Calculated properties

## Ta4W2Mo3 (P-3m1), Cr_Mo center (8-fold site), 1 in 12
AM05 results
density of states N(E) averaged over approximately EF ± 0.4 eV: 0.645 states/eV per atom

## SrIrRh2Ga4 (R-3m), Na_Sr center, 1 in 4
LDA results
density of states N(E) averaged over approximately EF ± 0.4 eV: 0.377 states/eV per atom

## GdAuCu4 (F-43m), Cu_Au^{0} center, 24-atom cell
HSE results
density of states N(E) averaged over approximately EF ± 0.4 eV: 0.365 states/eV per atom
near-EF spin polarization: -11.98 %
net μ_spin per cell: 29.22 μB
highest spin magnetic moment among all atomic sites: 7.111 μB

## TiNb2Ru4Al (R-3m)
r²SCAN results
density of states N(E) averaged over approximately EF ± 0.4 eV: 0.545 states/eV per atom